First-principles data

According to r²SCAN, BaAgSn₃ (No. 107) has a λ_dip (reflectance) of 480 nm and a reflectance R(λ_dip) of 55 %.

At the r²SCAN level, Sc₇Rh₂Te₂ (No. 44) shows a λ_dip (reflectance) of 500 nm and a reflectance R(λ_dip) of 36 %.

At the r²SCAN level, Ti₃Co₂ (No. 123) shows a λ_dip (reflectance) of 670 nm and a reflectance R(λ_dip) of 48 %.

At the r²SCAN level, ThCu₂Ge₂ (No. 139) shows a λ_dip (reflectance) of 660 nm and a reflectance R(λ_dip) of 51 %.

At the r²SCAN level, Sc3Sn4 (Cmcm) shows a λ_dip (reflectance) of 550 nm and a reflectance R(λ_dip) of 49 %.

According to r²SCAN+rVV10, Cs2Yb2SbP (P4mm) has a λ_dip (reflectance) of 720 nm and a reflectance R(λ_dip) of 17 %.

According to r²SCAN, Y2Ni3AlSi4 (P-4m2) has a λ_dip (reflectance) of 690 nm and a reflectance R(λ_dip) of 43 %.

According to r²SCAN, HfTiMoZn (No. 99) has a λ_dip (reflectance) of 600 nm and a reflectance R(λ_dip) of 46 %.